DFT (PBEsol) gives ordered Rb2K4Sb0.5As0.5Bi in Imm2 (at 1 GPa) a distance from arsenic to the furthest atom in its first coordination sphere of 3.440 Å and a volumetric strain of -7.245 %.

DFT (PBEsol) predicts that ordered In0.25Al0.75As0.25Sb0.75 in Amm2 has a formation enthalpy of -0.15 eV atom⁻¹.

rMS-RPBEl predicts that CrB2 in R-3m has a density of states N(E) averaged over approximately EF ± 0.2 eV of 0.373 states/eV per atom.

MACE-MPA-0 (machine-learned potential) predicts that Bi2GeO5 in Cmc2_1 (-1.5% biaxial strain in the (001) plane) has a ΔE vs. the undeformed cell of 3.551 meV per atom and an average in-plane stress (tensile positive) of -2.551 GPa.

SevenNet-l3i5 (machine-learned potential) gives GaAsO4 in P2_1/c a formation enthalpy of -1.43 eV atom⁻¹. As measured, GaAsO4 (P3121) has a formation enthalpy of -240.6 kcal/mol (298 K).

DFT (PBEsol) predicts that AlCo5 in P-62m (-1% biaxial strain in the (0001) plane) has a density of states N(E) averaged over approximately EF ± 0.2 eV of 1.295 states/eV per atom, a spin polarization ratio near the Fermi energy of -63.96 %, a largest on-site spin moment of 1.363 μ_B, a magnetocrystalline anisotropy energy (positive for an easy axis) of -0.016 meV per atom, a Ku of -0.236 MJ/m³ and a mL (most magnetic element) of 0.063 μ_B.

BEEF-vdW predicts that ZnYKCl6 in P312 has a lowest zone-center optical phonon frequency (negative if imaginary) of 48.74 cm-1.

DFT (PBEsol) predicts that AuNb2 in I4/mcm has a lowest zone-center optical phonon frequency (negative if imaginary) of 28.56 cm-1, a R(589 nm) of 59.71 %, an index of refraction n for 589 nm light of 3.324, a 589 nm extinction coefficient of 3.782, an index of refraction n for 193 nm light of 1.541 and a 193 nm extinction coefficient of 1.646.

MACE-MPA-0 (machine-learned potential) gives Cu3Mo in P6_3/mmc a formation enthalpy of 0.34 eV atom⁻¹.

MACE-MPA-0 (machine-learned potential) gives Pd2RhFe5 in I4/mmm an average volume per atom of 13.4 Å³ per atom.

DFT (PBEsol) gives Ca2MnBiO6 in C2/m a net spin moment of 0.27 μB per atom.

CHGNet 0.3.0 (machine-learned potential) predicts that GaCr2VO6 in R3 (remark: not the ground state) has a modulus of rigidity (Hill average) of 54.17 GPa, a Hill-averaged Young's modulus of 145.7 GPa, an elastic tensor component C11 of 238.7 GPa, an elastic tensor component C12 of 135.7 GPa, an elastic tensor component C13 of 117.0 GPa and an elastic tensor component C33 of 200.3 GPa.

SevenNet-l3i5 (machine-learned potential) predicts that BaSrHf2O6 in Fm-3m has a longitudinal acoustic velocity (polycrystalline average) of 6.132 km s⁻¹, a shear sound speed (polycrystalline) of 3.554 km s⁻¹ and a θD from the mean sound velocity of 481.3 K.

HSE06 hybrid DFT predicts that Cd3GeS3Te in Amm2 (-3% biaxial strain in the (001) plane) has a distance from tellurium to the furthest atom in its first coordination sphere of 2.859 Å and an ε⊥ (normal to the (001) plane) of 5.286 %.

r2SCAN+rVV10 gives Cs3SO4H in P-43m an average volume per atom of 23.0 Å³ per atom.

HSE06 hybrid DFT predicts that CO2 in R-3c has a computed bandgap energy of 8.50 eV.

DFT (PBEsol) predicts that GaHf4GeSi2 in P-6m2 has an average volume per atom of 19.3 Å³ per atom.

r2SCAN+rVV10 predicts that MoTa4SSe9 in R3m has an average volume per atom of 21.6 Å³ per atom.

r2SCAN+rVV10 gives La5Ga3 in P63/mcm a computed bandgap energy of 0.00 eV.

MACE-MPA-0 (machine-learned potential) predicts that HfSr2H8 in C2/m has an average volume per atom of 12.6 Å³ per atom.

PET-OMAD-S (machine-learned potential) gives ZnHg5Se5Te in Pmm2 a formation enthalpy of -0.24 eV atom⁻¹.

DFT-LDA predicts that Fe2SrBa3Se9 in P3m1 (at 6 GPa) (remark: not the ground state) has a density of states N(E) averaged over approximately EF ± 0.4 eV of 0.820 states/eV per atom, a spin polarization ratio near the Fermi energy of -6.19 % and a largest on-site spin moment of 2.341 μ_B.

PET-OMAD-S (machine-learned potential) gives In3CdZn2Sr3Ba3 in Imm2 a modulus of rigidity (Hill average) of 13.93 GPa, a Hill-averaged Young's modulus of 35.52 GPa, a Poisson's ratio (Hill) of 0.275, a longitudinal acoustic velocity (polycrystalline average) of 2.914 km s⁻¹, a shear sound speed (polycrystalline) of 1.623 km s⁻¹ and a θD from the mean sound velocity of 167.7 K.

DFT (PBEsol) gives TiZnO3 in I4/mcm (remark: doubtful) a harmonic mean of the directional hole effective masses of 0.597 m₀.